Calculated properties

Task: estimate the DFT-r2SCAN result for a vacant As site (VAs) in cubic GaAs (charge +3, atom: As with 4 Ga at 2.39 to 2.50 Å, 4.1 Å from the defect).
Answer: QTAIM atomic charge of As in the ground state -0.65 e and change in As Bader charge relative to the perfect crystal 0.02 e